## t-Hf₀.₅Zr₀.₅O₂ (space group P42/nmc) with 1.56% of the anion sites occupied by Se, fully relaxed, single Hf₁₆Zr₁₆O₆₃Se SQS
DFT (LDA) results
remark: not checked against measurements; the tetragonal cell is distorted, and is tetragonal only on average
one third of the trace of the optical dielectric tensor: 5.48

## monoclinic (P21/c) HfO2 with Ca on 3.12% of the cation sites and Mo on 3.12% of the cation sites, stress-free, one quasi-random Hf30CaMoO64 cell
DFT (LDA) results
remark: not checked against measurements
one third of the trace of the optical dielectric tensor: 5.14

## monoclinic (P21/c) HfO2 with Ba on 6.25% of the cation sites and Ta on 12.5% of the cation sites, stress-free, one quasi-random Hf26Ta4Ba2O64 cell
DFT (LDA) results
remark: not checked against measurements
one third of the trace of the optical dielectric tensor: 5.13

## ZrO₂ in the tetragonal P42/nmc structure with Ho replacing 12.5% of the cations, charge-balanced by vacancies on 3.12% of the O sites, fully relaxed, single Zr₂₈Ho₄O₆₂ SQS
DFT-r2SCAN results
remark: not checked against measurements
one third of the trace of the optical dielectric tensor: 4.94

## tetragonal P42/nmc Hf₀.₅Zr₀.₅O₂ in which N replaces 3.12% and F replaces 3.12% of the anions, fully relaxed, single Hf₁₆Zr₁₆O₆₀N₂F₂ SQS
DFT (LDA) results
remark: not checked against measurements; the tetragonal cell is distorted, and is tetragonal only on average
one third of the trace of the optical dielectric tensor: 5.39

## tetragonal (P42/nmc) ZrO₂ doped with Sr on 3.12% of the cation sites, with compensating vacancies on 1.56% and uncompensated vacancies on 1.56% of the O sites, fully relaxed, single Zr₃₁SrO₆₂ SQS
r²SCAN+rVV10 results
remark: not checked against measurements
one third of the trace of the optical dielectric tensor: 5.22

## tetragonal P42/nmc ZrO₂ co-doped with Al on 3.12% of cation sites and Cl on 1.56% of anion sites, fully relaxed, single Zr₃₁AlO₆₃Cl SQS
DFT-HSE06 results
remark: not checked against measurements
one third of the trace of the optical dielectric tensor: 4.69